[transition-state theory on rev-vdW-DF2//r²SCAN+rVV10] bare amorphous HfO2, bis(ethylcyclopentadienyl)ruthenium adsorbed on a full inhibitor layer of (dimethylamino)trimethylsilane (bound by SiMe3(NMe2) → SiC3H9* + C2H6N*; 0.8 per nm²), 1.19 nm² cell, gas at 10 Pa (remark: not checked against measurements; one patch of a glass that a learned potential made; with estimated vibrations): log10 of the equilibrium fractional coverage by the intact molecule at 250 °C, ignoring reactions = -6.2